Calculated properties

Measurements on AgTlTe2 (phase not stated) find a formation enthalpy of -62.1 kJ/mol (298 K, EMF). We ran r2SCAN on chalcopyrite AgTlTe$_2$ and found that its formation enthalpy is -0.17 eV per atom.
We ran r2SCAN on Ba$_2$SrCaP$_2$O in Cmcm and found that its formation enthalpy is -1.85 eV per atom.
We ran MACE-MPA-0 (machine-learned potential) on NiCo2CuAl4 in R-3m and found that its formation enthalpy is -0.50 eV per atom.
We ran PBEsol on CrCo$_3$ in Pmmn (remark: doubtful) and found that its formation enthalpy is -0.03 eV per atom.
We ran PBEsol+SOC on ordered Sn$_2$SiTe$_{0.5}$Se$_{0.5}$ in P$\bar{6}$m2 (remark: doubtful: it includes the strain energy of another functional's geometry) and found that its formation enthalpy is -0.01 eV per atom.
When Tl$_2$SnBr$_6$ in Fm$\bar{3}$m is calculated with PBEsol, the formation enthalpy is -0.88 eV per atom.
We ran PBEsol on RbZrBr$_3$ in P6$_3$/mmc and found that its formation enthalpy is -1.52 eV per atom.
We ran vdW-DF2 on MnPSiO in Pmc2$_1$ (remark: doubtful: it includes the strain energy of another functional's geometry) and found that its formation enthalpy is -0.88 eV per atom.